| formula | case | theory | remark | result |
|---|---|---|---|---|
| amorphous InGaZnO$_4$ cooled from the melt at 270 K/ps | O atom (bonded to 1 Ga and 2 Zn; to 1 In, 1 Ga and 1 Zn without the defect; 3.23 Å from the defect) at an O vacancy holding one H (charge -1; as H on metal; the missing O was bonded to 2 In and 2 Zn; nearest metals Zn at 1.7 Å, Zn at 1.9 Å, In at 2.7 Å, In at 2.7 Å and Ga at 3.2 Å) | DFT-r2SCAN | such values missed their lab check; a learned potential made the glass; metals trap two of the electrons, and in HSE06 such forms are almost never as stable as charge +1; includes a lasting rearrangement of the glass | nuclear quadrupole coupling constant C_Q of ¹⁷O 4.31 MHz; electric-field-gradient (EFG) asymmetry η 0.76 |
| amorphous In-Ga-Zn oxide (In:Ga:Zn = 1:1:2) | O atom (bonded to 1 In, 1 Ga and 2 Zn; 3.55 Å from the defect) at interstitial H (charge +1; as a hydroxyl; nearest metals Ga at 2.3 Å, Zn at 2.4 Å, Ga at 2.7 Å, Zn at 2.9 Å and Ga at 3.6 Å) | HSE06 on r2SCAN geometries | such values missed their lab check; a learned potential made the glass | nuclear quadrupole coupling constant C_Q of ¹⁷O -2.54 MHz |
| amorphous oxide with a metal composition of In:Ga:Zn = 3:1:2 | O atom (bonded to 1 In, 1 Ga and 2 Zn at 1.86 to 2.17 Å), melt-quench model no. 6, without defects | HSE06 on r2SCAN geometries | such values missed their lab check; a learned potential made the glass | nuclear quadrupole coupling constant C_Q of ¹⁷O -4.75 MHz |
| amorphous indium zinc oxide with an atomic In:Zn ratio of 1:5 | O atom (bonded to 4 Zn; 3.60 Å from the defect) at an O vacancy holding two H (charge +2; as one H on metal and a hydroxyl; the missing O was bonded to 1 In and 3 Zn; nearest metals Zn at 1.9 Å, Zn at 2.2 Å, In at 2.3 Å, Zn at 2.8 Å and Zn at 3.1 Å) | HSE06 on r2SCAN geometries | such values missed their lab check; a learned potential made the glass | nuclear quadrupole coupling constant C_Q of ¹⁷O 3.50 MHz |
| amorphous oxide with a metal composition of In:Ga:Zn = 4:1:1 | O atom (bonded to 2 In and 1 Ga at 1.88 to 2.13 Å), melt-quench model no. 1, without defects | r2SCAN with semicore states | such values missed their lab check; a learned potential made the glass | nuclear quadrupole coupling constant C_Q of ¹⁷O 4.54 MHz |
| amorphous indium gallium oxide with an atomic In:Ga ratio of 1:1 | O atom (bonded to 3 In and 1 Ga; 3.53 Å from the defect) at interstitial H (charge -1; as a hydroxyl; nearest metals In at 2.6 Å, In at 2.7 Å, Ga at 2.8 Å, In at 2.8 Å and In at 3.0 Å) | DFT-r2SCAN | such values missed their lab check; a learned potential made the glass; the structure isn't a minimum in HSE06; metals trap two of the electrons, and in HSE06 such forms are almost never as stable as charge +1; includes a lasting rearrangement of the glass | nuclear quadrupole coupling constant C_Q of ¹⁷O 2.35 MHz; electric-field-gradient (EFG) asymmetry η 0.59 |
| amorphous oxide with a metal composition of In:Ga:Zn = 4:2:3 | O atom (bonded to 3 In and 1 Zn at 1.96 to 2.21 Å), melt-quench model no. 1, without defects | r2SCAN with semicore states | such values missed their lab check; a learned potential made the glass | nuclear quadrupole coupling constant C_Q of ¹⁷O 2.46 MHz |
| amorphous oxide with a metal composition of In:Ga:Zn = 3:1:1 | O atom (bonded to 1 In and 2 Ga; 3.19 Å from the defect) at an O vacancy holding one H (charge -1; as H on metal; the missing O was bonded to 3 In and 1 Ga; nearest metals Ga at 1.7 Å, In at 2.4 Å, In at 2.6 Å, In at 2.9 Å and In at 3.4 Å) | HSE06 on r2SCAN geometries | such values missed their lab check; a learned potential made the glass; it may ionize in a larger cell; metals trap two of the electrons, and in HSE06 such forms are almost never as stable as charge +1; includes a lasting rearrangement of the glass | nuclear quadrupole coupling constant C_Q of ¹⁷O 5.23 MHz |
| amorphous oxide with a metal composition of In:Ga:Zn = 1:3:2 | O atom (bonded to 3 Ga and 1 Zn; to 3 Ga without the defect; 3.33 Å from the defect) at an O vacancy (charge +2; the missing O was bonded to 1 In, 1 Ga and 1 Zn; nearest metals Zn at 1.7 Å, Ga at 2.0 Å, In at 2.3 Å, Ga at 2.6 Å and Ga at 2.8 Å) | LAK on r2SCAN geometries | such values missed their lab check; a learned potential made the glass; the sign means little, as η is near 1 | nuclear quadrupole coupling constant C_Q of ¹⁷O 2.98 MHz |
| amorphous Ga2O3 | O atom (bonded to 4 Ga; 3.21 Å from the defect) at an O vacancy holding one H (charge +1; as H on metal; the missing O was bonded to 4 Ga; nearest metals Ga at 1.8 Å, Ga at 2.1 Å, Ga at 2.2 Å, Ga at 2.3 Å and Ga at 3.4 Å) | HSE06 on r2SCAN geometries | such values missed their lab check; a learned potential made the glass | nuclear quadrupole coupling constant C_Q of ¹⁷O -1.91 MHz |
| amorphous oxide with a metal composition of In:Ga:Zn = 3:2:1 | O atom (bonded to 2 Ga and 1 Zn; 2.77 Å from the defect) at interstitial H (charge -1; as H on metal; nearest metals In at 1.7 Å, Zn at 2.8 Å, In at 3.1 Å, Ga at 3.2 Å and Ga at 3.2 Å) | HSE06 on r2SCAN geometries | such values missed their lab check; a learned potential made the glass; usually not the lowest form at this charge | nuclear quadrupole coupling constant C_Q of ¹⁷O 4.34 MHz |
| amorphous oxide with a metal composition of In:Ga:Zn = 2:3:1 | O atom (bonded to 3 Ga at 1.87 to 1.99 Å), melt-quench model no. 2, without defects | DFT-r2SCAN | such values missed their lab check; a learned potential made the glass | nuclear quadrupole coupling constant C_Q of ¹⁷O 5.60 MHz; electric-field-gradient (EFG) asymmetry η 0.34 |
| amorphous oxide with a metal composition of In:Ga:Zn = 5:1:6 | O atom (bonded to 2 In and 1 Zn at 1.91 to 2.09 Å), melt-quench model no. 2, without defects | r2SCAN with semicore states | such values missed their lab check; a learned potential made the glass | nuclear quadrupole coupling constant C_Q of ¹⁷O 3.66 MHz |
| amorphous oxide with a metal composition of In:Ga:Zn = 1:3:6 | O atom (bonded to 1 In, 1 Ga and 2 Zn; 2.84 Å from the defect) at an O vacancy holding one H (charge -1; as H on metal; the missing O was bonded to 1 In, 1 Ga and 2 Zn; nearest metals Ga at 1.9 Å, Zn at 2.0 Å, Zn at 2.3 Å, In at 2.9 Å and Zn at 3.5 Å) | LAK on r2SCAN geometries | such values missed their lab check; a learned potential made the glass; it may ionize in a larger cell; metals trap two of the electrons, and in HSE06 such forms are almost never as stable as charge +1 | nuclear quadrupole coupling constant C_Q of ¹⁷O -1.71 MHz |
| amorphous oxide with a metal composition of In:Ga:Zn = 5:1:3 | O atom (bonded to 1 In and 2 Ga; 2.95 Å from the defect) at an O vacancy holding one H (charge -1; as H on metal; the missing O was bonded to 2 In, 1 Ga and 1 Zn; nearest metals Ga at 2.0 Å, In at 2.2 Å, In at 2.2 Å, Zn at 2.3 Å and In at 3.4 Å) | LAK on r2SCAN geometries | such values missed their lab check; a learned potential made the glass; it may ionize in a larger cell; metals trap two of the electrons, and in HSE06 such forms are almost never as stable as charge +1 | nuclear quadrupole coupling constant C_Q of ¹⁷O 5.21 MHz |
| amorphous In-Ga-Zn oxide (In:Ga:Zn = 2:1:1) | O atom (bonded to 3 In and 1 Ga at 1.96 to 2.19 Å), defect-free, quenched sample 2 | LAK on r2SCAN geometries | such values missed their lab check; a learned potential made the glass; the sign means little, as η is near 1 | nuclear quadrupole coupling constant C_Q of ¹⁷O 2.26 MHz |
| amorphous oxide with a metal composition of In:Ga:Zn = 2:1:2 | O atom (bonded to 3 In and 1 Zn; 2.89 Å from the defect) at an O vacancy holding one H (charge -1; as H on metal; the missing O was bonded to 2 In and 2 Zn; nearest metals In at 2.2 Å, In at 2.2 Å, Zn at 2.5 Å, Zn at 2.9 Å and Zn at 3.0 Å) | DFT-r2SCAN | such values missed their lab check; a learned potential made the glass; it may ionize in a larger cell; metals trap two of the electrons, and in HSE06 such forms are almost never as stable as charge +1; includes a lasting rearrangement of the glass | nuclear quadrupole coupling constant C_Q of ¹⁷O -3.12 MHz; electric-field-gradient (EFG) asymmetry η 0.66 |
| amorphous gallium zinc oxide with an atomic Ga:Zn ratio of 1:2 | O atom (bonded to 2 Ga and 2 Zn at 1.87 to 2.38 Å), melt-quench model no. 2, without defects | LAK on r2SCAN geometries | such values missed their lab check; a learned potential made the glass | nuclear quadrupole coupling constant C_Q of ¹⁷O 3.58 MHz |
| amorphous gallium zinc oxide with an atomic Ga:Zn ratio of 1:1 | O atom (bonded to 3 Ga; 3.99 Å from the defect) at interstitial H (charge -1; as H on metal; nearest metals Ga at 1.6 Å, Ga at 2.2 Å, Ga at 3.0 Å, Zn at 3.1 Å and Zn at 3.3 Å) | DFT-r2SCAN | such values missed their lab check; a learned potential made the glass; usually not the lowest form at this charge | nuclear quadrupole coupling constant C_Q of ¹⁷O 6.10 MHz; electric-field-gradient (EFG) asymmetry η 0.27 |
| amorphous oxide with a metal composition of In:Ga:Zn = 2:2:1 | O atom (bonded to 2 In and 1 Zn at 1.93 to 2.08 Å), melt-quench model no. 2, without defects | DFT-r2SCAN | such values missed their lab check; a learned potential made the glass | nuclear quadrupole coupling constant C_Q of ¹⁷O 6.17 MHz; electric-field-gradient (EFG) asymmetry η 0.27 |
| amorphous In-Ga-Zn oxide (In:Ga:Zn = 1:2:1) | O atom (bonded to 2 In, 1 Ga and 1 Zn; 3.83 Å from the defect) at an O vacancy holding one H (charge -1; as H on metal; the missing O was bonded to 2 In and 1 Ga; nearest metals Ga at 1.6 Å, In at 1.9 Å, In at 2.3 Å, In at 3.2 Å and Zn at 3.3 Å) | DFT-r2SCAN | such values missed their lab check; a learned potential made the glass; metals trap two of the electrons, and in HSE06 such forms are almost never as stable as charge +1 | nuclear quadrupole coupling constant C_Q of ¹⁷O -3.66 MHz; electric-field-gradient (EFG) asymmetry η 0.77 |
| amorphous indium zinc oxide with an atomic In:Zn ratio of 1:3 | O atom (bonded to 2 In and 2 Zn; 3.64 Å from the defect) at interstitial H (charge -1; as H on metal; nearest metals Zn at 1.7 Å, Zn at 1.8 Å, Zn at 2.5 Å, Zn at 2.6 Å and Zn at 3.0 Å) | HSE06 on r2SCAN geometries | such values missed their lab check; a learned potential made the glass; usually not the lowest form at this charge; includes a lasting rearrangement of the glass; the sign means little, as η is near 1 | nuclear quadrupole coupling constant C_Q of ¹⁷O -3.08 MHz |
| amorphous indium gallium oxide with an atomic In:Ga ratio of 1:5 | O atom (bonded to 3 Ga; 2.43 Å from the defect) at an O vacancy holding one H (charge -1; as H on metal; the missing O was bonded to 3 Ga; nearest metals Ga at 1.6 Å, In at 1.8 Å, Ga at 2.1 Å, Ga at 3.1 Å and Ga at 3.4 Å) | HSE06 on r2SCAN geometries | such values missed their lab check; a learned potential made the glass; metals trap two of the electrons, and in HSE06 such forms are almost never as stable as charge +1 | nuclear quadrupole coupling constant C_Q of ¹⁷O 6.66 MHz |
| amorphous In-Ga-Zn oxide (In:Ga:Zn = 2:1:3) | O atom (bonded to 2 In, 1 Ga and 1 Zn at 1.97 to 2.28 Å), defect-free, quenched sample 1 | r2SCAN with semicore states | such values missed their lab check; a learned potential made the glass | nuclear quadrupole coupling constant C_Q of ¹⁷O -2.67 MHz |
| amorphous gallium zinc oxide with an atomic Ga:Zn ratio of 2:1 | O atom (bonded to 3 Ga; 2.75 Å from the defect) at interstitial H (charge -1; as a hydroxyl; nearest metals Ga at 2.4 Å, Zn at 2.4 Å, Ga at 2.7 Å, Ga at 2.9 Å and Ga at 2.9 Å) | DFT-r2SCAN | such values missed their lab check; a learned potential made the glass; metals trap two of the electrons, and in HSE06 such forms are almost never as stable as charge +1; includes a lasting rearrangement of the glass | nuclear quadrupole coupling constant C_Q of ¹⁷O 4.82 MHz; electric-field-gradient (EFG) asymmetry η 0.31 |
| amorphous indium gallium oxide with an atomic In:Ga ratio of 3:1 | O atom (bonded to 2 In and 1 Ga; 2.44 Å from the defect) at an O vacancy holding two H (charge 0; as two H on metals; the missing O was bonded to 1 In and 2 Ga; nearest metals Ga at 1.8 Å, In at 2.2 Å, Ga at 2.5 Å, Ga at 2.9 Å and Ga at 3.5 Å) | HSE06 on r2SCAN geometries | such values missed their lab check; a learned potential made the glass | nuclear quadrupole coupling constant C_Q of ¹⁷O 4.73 MHz |